Computed values

[HISS] C vacancy near the SiO2/4H-SiC(0001) and (000-1) interfaces, 0.6 Å into 4H-SiC from interface 2 (C face, (000-1), 4H-SiC/SiO2), site bonded to 4 Si (remark: one site in one model; the same calculation in HSE06 missed its lab check): transition level above valence band of 4H-SiC (0/-1) = 3.34 eV, transition level above valence band of 4H-SiC (-1/-2) = 3.60 eV
[LAK on r²SCAN geometries] amorphous ternary oxide containing indium and gallium in a mole ratio of 3 to 1, O atom (neighbours In at 2.07 Å (which has 6 O), In at 2.10 Å (6 O), In at 2.10 Å (5 O); 2.62 Å from the defect) at interstitial H (charge -1; as H on metal; nearest metals In at 1.8 Å, In at 2.1 Å, In at 3.1 Å, In at 3.5 Å and In at 3.7 Å) (remark: such values missed their lab check; a learned potential made the glass; usually not the lowest form at this charge): quadrupole coupling C_Q of ¹⁷O = 5.43 MHz, field-gradient asymmetry η = 0.24
[r²SCAN with semicore states] In-Ga-Zn oxide (amorphous, 2:1:2 metal atomic ratio), Zn atom (bonded to 5 O at 1.93 to 2.23 Å), defect-free quenched configuration #3 (remark: such values missed their lab check; a learned potential made the glass): quadrupole coupling C_Q of ⁶⁷Zn = 36.5 MHz
[r2SCAN] α-quartz O2Si in P3221, #154, F interstitial adjacent to a substitutional C impurity at the O site, most stable configuration of each charge state (remark: not checked against measurements): lowest principal value of the elastic dipole (positive if it expands the crystal) (charge +1, Fermi level at the valence band top) = -0.1 eV, middle principal value of the elastic dipole (positive if it expands the crystal) (charge +1, Fermi level at the valence band top) = 3.7 eV, highest principal value of the elastic dipole (positive if it expands the crystal) (charge +1, Fermi level at the valence band top) = 5.5 eV